{"formula": "amorphous La72Y28 oxide", "xc": "DFT (r2SCAN)", "remark": "a learned potential made the glass", "static dielectric constant": 24.1}
{"formula": "amorphous La47Si32Hf21 oxide", "xc": "DFT (r2SCAN)", "remark": "a learned potential made the glass", "static dielectric constant": 16.1}